Formula	System	Theory	Remark	Mean internuclear distance r of the bonds taking part in the stretch [Å]
(0001) surface of β-Si3N4 bearing 6.0 NH2 and 6.0 NH per square nanometer	band of the antisymmetric N-H stretch of weakly hydrogen-bonded NH2 bonded to Si (5 modes per cell) at the reacting site before the step N-MoF5* + NH3 → N-MoF4(NH2)* + HF (earlier: MoF6 binds at N-H and loses F as HF; one surface proton had also moved), supercell cross-section 1.5 nm²	PBEsol	-	1.021
amorphous SiO2 with 4.1 OH/nm²	band of the Si-O stretch of OH bonded to Si (the lower in wavenumber of 2 such; one mode per cell) at the reacting site after the step O-H* + O-MoOCl3* → (O)2MoOCl2* + HCl (earlier: MoOCl4 binds at O-H and loses Cl as HCl), supercell cross-section 1.5 nm²	PBEsol	one small patch, and a learned potential made the glass; another conformer than in r2SCAN+rVV10; the product may have lower forms	1.636